{"compound": "HfSSe", "space_group": "P3m1", "system": "Ga_Hf (site 1 of 2), site fraction 1/8", "method": "r2SCAN", "theoretical widest band gap in the vicinity of the Fermi level [eV]": 0.245, "theoretical E_LUMO − E_HOMO [eV]": 0.000}
{"compound": "monoclinic HNaO", "space_group": "P21/m", "method": "PBEsol", "theoretical widest band gap in the vicinity of the Fermi level [eV]": 3.011, "theoretical E_LUMO − E_HOMO [eV]": 3.011}